Calculated properties

Within transition-state theory on RPBE//r2SCAN+rVV10, the etch step (*O)3Si(OH) + H2O(g) → (*O)2Si(OH)2 + *OH (H2O breaking the Si-O back bond) on α-cristobalite SiO2(101) with 4.9 single silanols per nm² (1.63 nm² cell) (remark: r2SCAN+rVV10 missed its lab check on barriers) is found to have a log10 of the reaction rate per free site (s⁻¹) from the gas at 1 Torr and 25 °C of -22.5, a log10 of the reaction rate per free site (s⁻¹) from the gas at 1 Torr and 250 °C of -12.2, a log10 of the reaction rate per free site (s⁻¹) from the gas at 1 Torr and 600 °C of -6.6, a base-10 logarithm of the forward rate constant in s⁻¹ at 25 °C, with the adsorbed state as the initial state of -17.1, a base-10 logarithm of the forward rate constant in s⁻¹ at 250 °C, with the adsorbed state as the initial state of -4.5 and a base-10 logarithm of the forward rate constant in s⁻¹ at 600 °C, with the adsorbed state as the initial state of 2.1.